{"compound": "Sn at the coincidence interface of Ru(0001) with two sheets of graphene", "system": "lowest-energy site, 1 solute per 0.82 nm² of interface area, 13:16 surface unit-cell matching, 13.9° relative rotation, graphene strains -1% and -1%", "method": "r2SCAN+rVV10", "remark": "an idealized interface, with no sites tried inside the graphene", "smallest Sn-Ru spacing around the Sn solute [Å]": 2.72, "smallest Sn-C spacing around the Sn solute [Å]": 3.02, "Bader charge on the Sn solute atom [e]": 0.56, "Hirshfeld magnetic moment on the Sn solute atom [μB]": 0.00, "Voronoi cell volume of the Sn solute [Å3]": 15.8}
{"compound": "short-circuited ZrN(111)/ZrO2(001)/ZrN(111) capacitor with a polar Pca2_1 film and N-terminated electrodes", "system": "8 cation planes thick, rock-salt ZrN strained to fit the film, single domain, polarization counted from cubic fluorite", "method": "LDA on r2SCAN+rVV10 geometries", "remark": "not checked against measurements; the electrode is strained by up to 6.2%; an electrode reconstructed; an interface reacted", "internal electric field along the film normal (positive along the polarization) [MV/cm]": -3.2}
{"compound": "zeta-Nb2O5", "system": "Rh-for-Nb substitution, μi = μi(pure element) for every species", "method": "r2SCAN with HSE06 band edges", "remark": "not checked against measurements", "defect formation energy E^f for a mid-gap Fermi level [eV]": 8.62, "most stable charge state with the Fermi level at midgap [e]": -1}
{"compound": "otherwise H-terminated Si(110)", "system": "band of the rock of SiH3 bonded to Si (mixed with the motion of the slab's own bonds; 2 modes per cell) at the reacting site after the step SiH3CH3(g) → SiH3* + CH3* (at two bonded surface atoms (bare Si and bare Si)), lateral cell size 1.3 nm²", "method": "PBEsol", "remark": "not checked against measurements; the product may have lower forms", "infrared intensity per cell for polarization perpendicular to the surface [km/mol]": 0.9}